Calculations on the (110) surface of tetragonal CaZrIr2 [No. 123] (9.1 Å thick) with LDA yield a work function Φ of 3.52 eV.
Calculations on the (110) surface of tetragonal Ti2MoSb [No. 123] (4.8 Å thick) with optB88-vdW yield a work function Φ of 4.58 eV.
With HSE12s, we obtain for the (110) surface of tetragonal Y3ScIn4 [No. 123] (10.3 Å thick) a work function Φ of 3.64 eV.
With BEEF-vdW, we obtain for the (010) surface of monoclinic Nb3WMo2 [No. 8] (4.8 Å thick) a work function Φ of 3.95 eV.
Calculations on the (001) surface of AgAl [P21/m] (13.3 Å film) with HSE06 yield a work function Φ of 4.47 eV.
With HSE06, we obtain for the (001) surface of orthorhombic Mg6Ga5Al [No. 71] (19.2 Å thick) (remark: doubtful) a work function Φ of 3.76 eV.
Calculations on the (110) surface of tetragonal MnAuAg [No. 107] (11.8 Å thick) with HSEsol yield a work function Φ of 4.45 eV.
With HSE06, we obtain for the (110) surface of Heusler TiPd2Al [Fm-3m] (19.7 Å film) a work function Φ of 4.24 eV.
With HSE06, we obtain for the (10-10) surface of hexagonal HfPdAs [No. 189] (5.7 Å thick) a work function Φ of 3.91 eV.
With r²SCAN, we obtain for a (100)-oriented film of BaZn2Sb2 (slab thickness of about 13 Å, indexed in the ordered cell, Zn atoms nearest the surface replaced with Cd) a work function Φ of 3.82 eV.
With PBEsol, we obtain for the (0001) surface of rhombohedral Au2Ni3Sn2 [No. 166] (13.5 Å thick) a work function Φ of 4.80 eV.
With LDA, we obtain for Cl incorporated on the S sublattice in a sheet of TiSSe (1/12 substitution) (remark: doubtful) a work function Φ of 5.53 eV.
Calculations on the (100) surface of tetragonal MgGa2Al2 [No. 139] (6.2 Å thick) with HISS (remark: doubtful) yield a work function Φ of 4.50 eV.
With TASK, we obtain for the (11-20) surface of trigonal CaScCu2Ga2 [No. 164] (4.3 Å thick) (remark: doubtful) a work function Φ of 3.27 eV.
With HISS, we obtain for the (100) surface of tetragonal Nb8Co [No. 139] (9.6 Å thick) (remark: doubtful) a work function Φ of 3.72 eV.
Calculations on the (100) surface of tetragonal CoPdSi [No. 129] (7.0 Å thick) with PBEsol yield a work function Φ of 4.84 eV.